Calculated properties

compound & case & theory & remark & co-adsorption energy of both molecules before reaction (negative if bound) [eV] & ΔE (separated reactants → separated products) [eV] & ΔE (separated reactants → separated products, best site) [eV] & energy of the adsorbed products relative to the separated reactants, before desorption [eV] \\
\hline
hydroxylated α-cristobalite SiO$_2$(101) with 4.9 single silanols per nm² & etch step (*NH)(*O)2SiF + HF(g) + HF(g) → (*O)2SiF2···*NH2 + HF(g) (HF adding across the Si-N back bond, with a second HF as the proton's relay; NH in place of one of the site's O neighbours), surface unit cell of 1.63 nm² & HSE06-D3(BJ)//r2SCAN+rVV10 & not checked against measurements & -0.98 & -0.21 & -0.46 & -0.72 \\